Calculated properties

When Zn$_{4}$Ag$_{2}$Au$_{4}$SrBa [C2/m, #12] is calculated with r2SCAN, the energy of formation is -0.44 eV per atom.